DFT results

| Compound | Symmetry | Case | Functional | Remark | Result |
|---|---|---|---|---|---|
| VTi2Zr3C6 | C2/m | (010) slab, 9.6 Å film | PET-OMAD-S (machine-learned potential) | - | γ_surf 3.34 J/m² |
| rhombohedral sodium niobium oxide | R3c | (11-20) slab, 5.5 Å film | DFT-PBEsol | - | γ_surf 0.77 J/m² |
| PbCdPt | - | film with its surfaces parallel to the (110) planes, about 9 Å thick, with Ag for the outermost Cd | DFT-PBE | doubtful | D(E) averaged from about 0.2 eV below to about 0.2 eV above E_F 0.481 states/eV per atom |
| Al3AsP2 | P3m1 | Sn_P center (site 1 of 2), 1 in 18 | DFT (r2SCAN) | - | calculated max. energy gap near E_F 0.997 eV; calculated occupied-unoccupied gap 0.000 eV |
| ordered Sn0.2Si0.3Ge0.5 | R3m | - | GFN1-xTB (tight binding) | - | G_Hill 30.20 GPa; VRH Young's modulus 78.95 GPa; elastic stiffness c11 112.0 GPa; elastic stiffness c12 47.84 GPa; elastic stiffness c13 42.22 GPa; elastic stiffness c33 126.3 GPa |
| ordered NiGe0.5Si0.5 | Pmc21 | - | MACE-MPA-0 (machine-learned potential) | - | G_Hill 66.94 GPa; VRH Young's modulus 174.5 GPa |
| Zn2CdMg3O6 | P1 | V_O⁰ center (site 1 of 6), 24-atom cell, from the pure elements | DFT-PBEsol | - | energy of formation 4.93 eV |
| NiPt2Pd3Si2Ge | Pm | - | DFT (r2SCAN) | - | mass density 11.76 g/cm³; average nearest-neighbor distance 2.411 angstrom; unit-cell parameter a 6.398 angstrom; lattice parameter b 3.563 angstrom; unit-cell edge length c 6.410 angstrom; conventional unit cell angle β 119.9 degrees |